Calculated properties

1. Se-site Cl in free-standing 1T-SnSe2 single layer: rev-vdW-DF2 (remark: depends on the cell's size; a lower bound, as the guest's own compounds aren't counted; not checked against measurements) formation energy when neutral (Sn-rich, with Cl from Cl2 gas) -1.52 eV, formation energy when neutral (Se-rich, with Cl from Cl2 gas) -1.11 eV